Calculated properties

Crystal, Functional, Remark, Valence-band offset (RbDyS2 minus MoTe2) [eV], Conduction-band offset (RbDyS2 minus MoTe2) [eV]
"hexagonal MoTe2 (0001) covered by rhombohedral RbDyS2 (11-20), lattice match 2", r2SCAN+rVV10 with HSE06 band edges, 4f levels left out, -0.574, 1.36